First-principles data

At the DFT-r2SCAN level, orthorhombic ZnCaS2 [Pna21] shows a bulk modulus of 53 GPa.

According to DFT-r2SCAN, monoclinic W2VNi2MgO12 [P2/c] has a bulk modulus of 159 GPa.

At the DFT-r2SCAN level, orthorhombic VZn2O4 [Imma] shows a bulk modulus of 182 GPa.

According to DFT-r2SCAN, Sc4TeS5 [C2/m] has a bulk modulus of 58 GPa.

According to r²SCAN+rVV10, trigonal Re2NiZn2TeO14 [P-31c] has a bulk modulus of 64 GPa.

At the r²SCAN+rVV10 level, monoclinic ordered Sn0.2Ge0.4Si0.4 [C2] shows a bulk modulus of 75 GPa.

At the r²SCAN+rVV10 level, trigonal Hf2N2Te [P-3m1] shows a bulk modulus of 155 GPa.

According to DFT-r2SCAN, tetragonal GaPd2Ca5 [I4/mcm] has a bulk modulus of 39 GPa.

According to DFT-r2SCAN, hexagonal La15Ge9O [P63mc] has a bulk modulus of 54 GPa.

At the r²SCAN+rVV10 level, orthorhombic SnMg4As4 [Pnma] shows a bulk modulus of 54 GPa.

At the DFT-PBEsol level, hexagonal Hf12Pb5B6Bi4 [P-62m] shows a bulk modulus of 76 GPa.

According to DFT-r2SCAN, trigonal Cu2IrLa4Si3HI [P3m1] has a bulk modulus of 72 GPa.

At the DFT-r2SCAN level, orthorhombic AlLi3As2 [Cmce] shows a bulk modulus of 45 GPa.

At the DFT-r2SCAN level, Li2MgTi3O8 [P213] shows a bulk modulus of 125 GPa.

According to DFT-r2SCAN, Sc6Os6InGa16 [Fm-3m] has a bulk modulus of 127 GPa.

According to DFT-r2SCAN, S4O11 [P21] has a bulk modulus of 8 GPa.